ordered Ba0.5Ca0.5Se (P63/mmc) by PET-MAD-S 1.6+D3(BJ) (machine-learned potential) → cell volume per atom 30 Å^3/atom